First-principles data

| Compound | Space group | Case | Theory | Remark | Energy of formation [eV] |
|---|---|---|---|---|---|
| Rb2AgAsS4 | P-1 | neutral Rb vacancy (8-fold site), 32-atom cell, from the pure elements | DFT (PBEsol) | - | 3.33 |
| rhombohedral ordered W0.875Mo0.125 | No. 166 | neutral missing molybdenum atom (VMo), 32-atom cell, Mo-rich growth conditions | PET-MAD-S 1.6 (machine-learned potential) | - | 3.19 |
| BaCuAs | P63/mmc | neutral F interstitial, 24-atom cell, from the pure elements | PET-MAD-S 1.6 (machine-learned potential) | - | -4.03 |
| Sc6NiZn5 | Cmmm | neutral Sc vacancy (next to 1 Ni, 6 Sc and 7 Zn), 36-atom cell, from the pure elements | r2SCAN+rVV10 | doubtful: it includes the strain energy of another functional's geometry | 2.53 |
| rhombohedral Sc8Si3Te4Se | No. 166 | neutral missing scandium atom (VSc) (next to 1 Se, 2 Si and 3 Te), 32 atoms per supercell, pure elements as reference | r2SCAN+SOC | doubtful: it includes the strain energy of another functional's geometry | 2.92 |
| InGa5P3Sb3 | P1 | neutral In-on-Sb antisite (site 3 of 3), 24-atom cell, from the pure elements | mBEEF | doubtful: it includes the strain energy of another functional's geometry | 1.00 |
| Ba2AgZn3 | Fmmm | neutral Zn interstitial, 24-atom cell, from the pure elements | DFT (PBEsol) | - | 0.95 |
| tetragonal AuCu3 | No. 139 | neutral missing copper atom (VCu) (site 1 of 2), 32-atom cell, Cu-rich growth conditions | HSE06 hybrid DFT | doubtful: it includes the strain energy of another functional's geometry | 0.85 |
| monoclinic Mg2La3In4 | No. 12 | neutral missing magnesium atom (VMg), 36 atoms per supercell, pure elements as reference | r2SCAN meta-GGA | - | 1.20 |
| rhombohedral Be2H4BNO3F2 | No. 146 | neutral boron-on-beryllium antisite (BBe) (site 1 of 2), 52 atoms per supercell, pure elements as reference | HSE06+D3(BJ) | doubtful: it includes the strain energy of another functional's geometry | 5.60 |
| rhombohedral Ti4CrCN4 | No. 160 | neutral interstitial carbon (C_i), 40 atoms per supercell, pure elements as reference | PET-OMat-S (machine-learned potential) | - | 5.09 |
| tetragonal MgVRu2 | No. 123 | neutral missing vanadium atom (Va_V), 32 atoms per supercell, pure elements as reference | r2SCAN meta-GGA | - | 4.54 |
| trigonal AgCuAl4 | No. 156 | neutral aluminum-on-copper antisite (AlCu), 24 atoms per supercell, pure elements as reference | r2SCAN+D3(BJ) | doubtful | -0.32 |
| cubic Mg6AlO8 | No. 225 | neutral missing oxygen atom (VO) (6-fold site), 60 atoms per supercell, pure elements as reference | r2SCAN meta-GGA | doubtful | 1.96 |
| trigonal Sc3CoAl3Sn2 | No. 157 | neutral interstitial carbon (C_i), 27 atoms per supercell, pure elements as reference | DFT (PBEsol) | - | 0.50 |
| cubic NaBaIrH6 | No. 216 | neutral missing barium atom (VBa), 72 atoms per supercell, pure elements as reference | PET-OMat-S (machine-learned potential) | - | 3.43 |